{"formula": "HF adsorbate on the unpassivated Ta-terminated θ-TaN(0001) surface", "case": "coverage 1.12 per nm², reacted: split into F (on Ta) and H (on Ta), 1 F-H bond opened", "xc": "RPBE", "remark": "the surface is metastable, as it has a lower form", "shortest bond length between an F atom of the adsorbate and an Ta atom of the surface [Å]": 2.23}
{"formula": "WF6 adsorbate on the clean (110) surface of tantalum", "case": "coverage 0.81 per nm², intact", "xc": "rev-vdW-DF2", "remark": "at best metastable, as a reacted form is lower in r2SCAN+rVV10", "shortest bond length between an F atom of the adsorbate and an Ta atom of the surface [Å]": 2.12}